Simulation summary

formula  case  method  remark  result
gas-phase reaction RhCl → Rh + Cl  -  a collision-limit estimate on ωB97M-V//PBE0-D3(BJ)  not checked against measurements; spin-orbit coupling is treated only roughly; spin-contaminated; a ground state's spin is unsure  upper-bound log10 k(p→∞) at 200 °C, with k in s⁻¹ -25.2; upper-bound log10 k(p→∞) at 300 °C, with k in s⁻¹ -18.2; upper-bound log10 k(p→∞) at 400 °C, with k in s⁻¹ -13.3
interstitial Ir in amorphous Ni₅₀Zr₅₀  largest interstitial voids as initial sites, relaxed, arithmetic mean over sites  r²SCAN  a learned potential made the glass  net Bader charge on Ir in the relaxed resting position -1.80 e; Bader volume of Ir at rest 23.6 Å^3; magnetic moment of Ir at rest 0.0 μB; dNN of Ir at its relaxed site 2.57 Å